DFT-PBEsol run on Ti4CN(100) slab (I-4m2), 4.2 Å thick film finished: average nearest-neighbor distance = 2.058 Å, film thickness measured between the outermost atomic centers = 2.396 Å, separation of the closest pair of atoms = 2.031 Å
DFT (r2SCAN) run on hexagonal NbB2(10-11) slab, 12.5 Å thick film finished: average nearest-neighbor distance = 1.972 Å, film thickness measured between the outermost atomic centers = 11.04 Å, separation of the closest pair of atoms = 1.702 Å
PBE+D3(BJ) run on Sn7ZnO8 (Cm), freestanding sheet, 1L finished: average nearest-neighbor distance = 2.152 Å, distance between the outermost atomic planes = 2.394 Å, cell length a = 7.221 Å, length of lattice vector b = 16.25 Å
DFT-PBEsol run on NaBi, film, in (110) orientation,, approximately 12 Å thick, {100} in cubic notation, with cadmium replacing the outermost sodium finished: average nearest-neighbor distance = 3.348 Å, distance between the outermost atomic planes = 9.568 Å, nearest-neighbor distance between a substituted site and the rest of the film = 3.326 Å
DFT-PBE run on CoPd(11-20) slab (R-3m), 5.4 Å thick film finished: average nearest-neighbor distance = 2.468 Å, film thickness measured between the outermost atomic centers = 4.128 Å, separation of the closest pair of atoms = 2.376 Å
rev-vdW-DF2 run on PbSnNF (Pmm2), freestanding sheet, 1L finished: average nearest-neighbor distance = 2.305 Å, distance between the outermost atomic planes = 2.539 Å, cell length a = 3.673 Å, length of lattice vector b = 4.148 Å
DFT (r2SCAN) run on SrSnS2(010) slab (P21/c), 17.5 Å thick film finished: average nearest-neighbor distance = 2.686 Å, film thickness measured between the outermost atomic centers = 14.81 Å, separation of the closest pair of atoms = 2.559 Å
PBE+D3(BJ) run on LaOI (P4/nmm), sheet, 2 layers finished: average nearest-neighbor distance = 2.753 Å, distance between the outermost atomic planes = 15.26 Å, mean layer spacing = 9.074 Å